First-principles data

PET-OMat-S (machine-learned potential) run on HfSn3S7Se (R3m) finished: elastic constant C44 = 20.50 GPa, Hill-averaged Poisson ratio = 0.239, speed of sound (longitudinal, polycrystalline) = 3.778 km/s, transverse wave speed c_T in a polycrystalline solid = 2.214 km/s, Debye temperature Θ_D from the average sound velocity = 251.1 K
MACE-MPA-0 (machine-learned potential) run on TiCoPtGa (I-4m2) finished: elastic constant C44 = 76.28 GPa, Hill-averaged Poisson ratio = 0.340
MACE-MPA-0+D3(BJ) (machine-learned potential) run on YSbO2S (P3m1) finished: elastic constant C44 = 70.52 GPa, Hill-averaged Poisson ratio = 0.282, speed of sound (longitudinal, polycrystalline) = 5.771 km/s, transverse wave speed c_T in a polycrystalline solid = 3.182 km/s, Debye temperature Θ_D from the average sound velocity = 412.2 K
PET-OMAD-S (machine-learned potential) run on Ti2Pt2SnSi (P-4m2) finished: elastic constant C44 = 76.39 GPa, Hill-averaged Poisson ratio = 0.318, speed of sound (longitudinal, polycrystalline) = 4.996 km/s, transverse wave speed c_T in a polycrystalline solid = 2.579 km/s, Debye temperature Θ_D from the average sound velocity = 328.1 K
PET-OMat-S (machine-learned potential) run on CrMo4 (R-3m) finished: elastic constant C44 = 118.1 GPa, Hill-averaged Poisson ratio = 0.309, speed of sound (longitudinal, polycrystalline) = 6.271 km/s, transverse wave speed c_T in a polycrystalline solid = 3.297 km/s, Debye temperature Θ_D from the average sound velocity = 445.1 K
PET-MAD-S 1.6 (machine-learned potential) run on V4PdSi5 (P4/mmm) (remark: doubtful: the cell is unstable against strain in DFT) finished: elastic constant C44 = 36.42 GPa, Hill-averaged Poisson ratio = 0.400
MACE-MPA-0 (machine-learned potential) run on Ti6PtSn2 (P-62m) finished: elastic constant C44 = 64.79 GPa, Hill-averaged Poisson ratio = 0.351, speed of sound (longitudinal, polycrystalline) = 4.914 km/s, transverse wave speed c_T in a polycrystalline solid = 2.356 km/s, Debye temperature Θ_D from the average sound velocity = 300.7 K
PET-MAD-S 1.6 (machine-learned potential) run on Cd2PbSSeTe (I4mm) finished: elastic constant C44 = 17.77 GPa, Hill-averaged Poisson ratio = 0.297, speed of sound (longitudinal, polycrystalline) = 3.297 km/s, transverse wave speed c_T in a polycrystalline solid = 1.770 km/s, Debye temperature Θ_D from the average sound velocity = 198.2 K